formula; symmetry; case; theory; result
Ba₉Ge₃N₁₀; P6₃/m; -; r2SCAN meta-GGA; K0 49 GPa
SrBi2Se4; Pnma; neutral Bi vacancy, Bi-rich; r²SCAN+rVV10; E_form 3.13 eV
Sr₅CuO₃(O₂)₃; P2/c; -; r²SCAN+U+rVV10; mean atomic volume 14.5 Å3/atom
1H-CaAlSi (101̄2); -; -; r2SCAN meta-GGA; surface energy per unit area 0.99 J/m²
KSrB₃O₆; C222₁; -; r2SCAN meta-GGA; mean atomic volume 14.8 Å3/atom
CdPd₇BrF₁₅; R3; -; r²SCAN0; calculated band gap 3.72 eV
NiFe₄Te₄; Pmm2; -; r2SCAN meta-GGA; ΔHf -0.08 eV atom⁻¹
YO; P3̄m1; -; r2SCAN meta-GGA; "shear elastic modulus 38 GPa; E 98 GPa"